Calculated properties

| Formula | Symmetry | Theory | Result | experiment |
|---|---|---|---|---|
| CsTc3Se4Br2 | P21/c | r2SCAN+rVV10 | principal component of the electric field gradient at the cesium site -5.20 ×10²¹ V/m²; EFG asymmetry (Cs) 0.84; absolute value of eQV_zz/h at the cesium nucleus 0.431 MHz; highest nuclear quadrupole resonance frequency of cesium 0.085 MHz | - |
| Ta2Nb3Mo3 | Immm | r²SCAN | principal component of the electric field gradient at the tantalum site -4.04 ×10²¹ V/m²; EFG asymmetry (Ta) 0.18; absolute value of eQV_zz/h at the tantalum nucleus 310 MHz; highest nuclear quadrupole resonance frequency of tantalum 66.2 MHz | - |
| NiCo2Te6 | P-31m | r2SCAN+rVV10 | nearest-neighbour Co–Te distance 2.53 Å; nearest-neighbour Ni–Te distance 2.57 Å | - |
| theta-Fe4Al13 | - | r²SCAN | rigidity modulus 84.8 GPa; elastic modulus (E) 208 GPa; Poisson coefficient 0.23; calculated density 3.98 g/cm³; K 126 GPa; universal anisotropy 0.16 | density 3.847 g/cm³ (monoclinic, single crystal) |